{"formula": "the reaction CH2C(CH2)NC(CH2)N* → CH2C(CH2)N* + CH2CN* on Ni/Si-terminated NiSi(010) (axes b < a < c)", "xc": "rev-vdW-DF2", "remark": "the barrier may be too low, as DFT didn't follow the whole path", "transition-state N–C bond length for the bond being broken [Å]": 2.23, "ν_imag of the transition state (magnitude, slab frozen) [cm^-1]": 189, "transition-state net Bader charge of the adsorbate [e]": -2.42, "zero-point energy correction to the forward activation energy [eV]": -0.09}